Compound, Space group, Functional, Remark, Energy of mixing from Mn2Pd3Au6 and Mn2Pd3Ag6 in the C2/m structure [meV/atom]
Au5AgPd3Mn2, "Cm, monoclinic", hybrid DFT (HSE06), doubtful: it includes the strain energy of another functional's geometry, -13.23
Au2Ag4Pd3Mn2, "C2/m, monoclinic", hybrid DFT (HSE06), doubtful: it includes the strain energy of another functional's geometry, -20.98